First-principles data

crystal & functional & remark & barrier height from the adsorbed reactant to the transition state [eV] \\
\hline
reaction MoCp(NO)* → Mo(NO)* + (Cp)* on Mo(321) & optB88-vdW//rev-vdW-DF2 & the same calculation in rev-vdW-DF2 missed its lab check; DFT didn't follow the whole path & 0.70 \\